Calculated properties

r²SCAN predicts that VRh5 (Cmmm) has a density of states at the Fermi level of 0.71 per eV per atom.